formula  symmetry  system  method  remark  result  measured
Fe5Ge2  R-3m  -  r2SCAN meta-GGA  -  shear modulus 60 GPa; Young's modulus 158 GPa  -
Hf6NiGa2  P-62m, no. 189  -  r2SCAN meta-GGA  -  density 12.21 g/cm³; energy above competing phases -3 meV/atom; cohesive energy 5.81 eV/atom; states at Fermi level 0.86 per eV per atom  -
Al4C2SeS(112) slab  I-4, no. 82  -  r2SCAN meta-GGA  -  surface energy 1.44 J/m2  -
BiSbTe3  R3m, no. 160  -  rev-vdW-DF2  -  volume 33.8 Å³/atom  -
Ta5Mo11  Pm, no. 6  -  r2SCAN meta-GGA  -  net moment 0.00 μB/atom  -
dicalcium stannate  Pbam, no. 55  -  r2SCAN meta-GGA  -  shear modulus 71 GPa; Young's modulus 181 GPa  -
double perovskite Ba2MnWO6  Fm-3m  -  HSE06 hybrid DFT  -  theoretical band gap 3.19 eV  -
WGe2  I4/mmm  -  r2SCAN meta-GGA  -  volume 15.1 Å³/atom  -
Mn6Co6Ga3Ge(01-18) slab  R-3m, no. 166  -  r2SCAN meta-GGA  -  surface energy 1.97 J/m2  -
InSiTe3  P-31m  -  HSE06 hybrid DFT  -  theoretical band gap 0.81 eV  -
BaPd2Sn  Pmmn, no. 59  -  r2SCAN meta-GGA  -  energy of formation -0.76 eV/atom  -
epsilon-tricobalt nitride  -  -  r2SCAN meta-GGA  -  density 8.19 g/cm³; energy above competing phases 174 meV/atom; cohesive energy 4.57 eV/atom; states at Fermi level 0.43 per eV per atom  Co3N (hexagonal close-packed): density = 7.92 g/cm³
FeIrO4  I41md, no. 109  -  r²SCAN+U  -  shear modulus 89 GPa; Young's modulus 236 GPa  -
KAlTe2  I4/mcm, no. 140  -  evGW0  -  theoretical band gap 3.30 eV  -
Li2GeTeO6  R3, no. 146  -  AFQMC on cohesion (with the RPA's size correction)  -  cohesive energy by AFQMC 4.389 eV per atom; share of the cohesive energy that comes from correlation 48 %  -
Li2AgF5(112) slab  C2/m, no. 12  -  r2SCAN meta-GGA  perhaps lowered by a distortion  surface energy 0.01 J/m2  -
MgGa2SnN4(110) slab  I-4, no. 82  -  r2SCAN meta-GGA  -  surface energy 2.15 J/m2  -
zinc-blende MgSe  F-43m  (110) surface  r²SCAN+rVV10  -  surface energy 0.64 J/m2  -
MgHgSn2As4  I-4  -  HSE06 hybrid DFT  -  theoretical least direct gap 0.46 eV  -
MgCdTi2O6  R3, no. 146  -  HSE06 hybrid DFT  -  theoretical least direct gap 5.00 eV  -
SnVO4  P-1, no. 2  bands: r2scan, kelvin: 600  r²SCAN+DMFT on the frontier bands at 600 K  -  instantaneous local moment along one axis by DMFT on the frontier bands 1 μB  -
Cs2As3  Fmmm  -  r2SCAN meta-GGA  -  energy of formation -0.59 eV/atom  -
Cs2AgF6  I4/mmm, no. 139  -  r2SCAN meta-GGA  the magnetic order is undecided  net moment 0.11 μB/atom  -
NiGa2(103) slab  I4/mmm, no. 139  no spin  r²SCAN+rVV10  -  work function 4.45 eV  -
CuFeO3  R-3, no. 148  -  r²SCAN+U+rVV10  -  density 5.73 g/cm³; energy above competing phases 75 meV/atom  -
La2CoSi  P21/m  double counting: fixed, bands: r2scan, kelvin: 600  r²SCAN+DMFT at 600 K with a fixed double counting  -  magnetic ions' share of the states at the poorer edge of the gap by DMFT, taken as 0 if there is no gap or a wide band sets it 0.00 %  -
RuAsTe  P21/c, no. 14  -  an optimally tuned hybrid (PBE-based, with a spin-orbit correction)  -  theoretical excess of the least direct gap over the band gap, by the optimally tuned hybrid 0.28 eV  -
NaPt3O6  Cmmm, no. 65  -  r2SCAN meta-GGA  the magnetic order is undecided  largest atomic moment 0.19 μB; magnetisation 0.06 T; size of the spin polarisation at Fermi level 51 %; lead of parallel spins over the best other order 0.0 meV per magnetic atom  -
MgZrN2  R-3m, no. 166  -  r2SCAN meta-GGA  -  net moment 0.00 μB/atom  -
LiZnBO3  Cc, no. 9  -  r2SCAN meta-GGA  -  volume 9.8 Å³/atom  -
LaMnB  P4/nmm, no. 129  -  r2SCAN meta-GGA  -  shear modulus 25 GPa; Young's modulus 64 GPa  -
CaVSi2O6(110) slab  C2/c, no. 15  -  r²SCAN+U  -  ionization energy 4.16 eV  -